Simulation summary

Crystal  System  Functional  Remark  Effective correlation energy U_eff [eV]
single O₂ molecule in an interstitial position in low-density (5.24 g/cm³) amorphous InGaZnO₄  at a site beside a void where it rests at charge 0 as a triplet O2 molecule, with O bonded to no metal, and O bonded to no metal  hybrid DFT (HSE06)  a learned potential made the glass; not checked against measurements, and a related check on crystals missed; one site in one model; includes a lasting rearrangement of the glass  0.36